Computed values

HfAgSi (space group P-6m2) / r²SCAN / CIE L*: 76 / a*: 1 / b* (CIELAB color): 1 / chroma in the CIE L*a*b* colour space: 2
ScIr2Zn (space group P4/mmm) / r²SCAN / CIE L*: 78 / a*: -1 / b* (CIELAB color): 6 / chroma in the CIE L*a*b* colour space: 6
tetragonal BaNi2As4 (space group I4/mmm) / r²SCAN / CIE L*: 74 / a*: 2 / b* (CIELAB color): 8 / chroma in the CIE L*a*b* colour space: 9
monoclinic PtSe4 (space group P21/c) / r2SCAN+rVV10 / CIE L*: 75 / a*: -2 / b* (CIELAB color): 0.00 / chroma in the CIE L*a*b* colour space: 2
tetragonal Sr2Pd4Ge3As (space group P-4m2) / r²SCAN / CIE L*: 83 / a*: -3 / b* (CIELAB color): 21 / chroma in the CIE L*a*b* colour space: 22
tetragonal Sr2Ir3PdAs4 (space group P-4m2) / r²SCAN / CIE L*: 71 / a*: 7 / b* (CIELAB color): 5 / chroma in the CIE L*a*b* colour space: 9
BaMgZn2Al (space group I-4m2) / r²SCAN / CIE L*: 81 / a*: -2 / b* (CIELAB color): 1 / chroma in the CIE L*a*b* colour space: 2
CoIr3 (space group Pmm2) / r²SCAN / CIE L*: 86 / a*: 0.00 / b* (CIELAB color): 1 / chroma in the CIE L*a*b* colour space: 1
monoclinic Ca5MgNi4 (space group C2/m) / r²SCAN / CIE L*: 76 / a*: 3 / b* (CIELAB color): -1 / chroma in the CIE L*a*b* colour space: 3
tetragonal La15Mg4Al (space group P4/mmm) / r²SCAN / CIE L*: 88 / a*: -3 / b* (CIELAB color): 2 / chroma in the CIE L*a*b* colour space: 3
tetragonal Sc5Pt2Sb (space group I4/mcm) / r²SCAN / CIE L*: 70 / a*: 9 / b* (CIELAB color): 5 / chroma in the CIE L*a*b* colour space: 11
MgZrPtGa (space group F-43m) / r²SCAN / CIE L*: 72 / a*: 3 / b* (CIELAB color): 2 / chroma in the CIE L*a*b* colour space: 4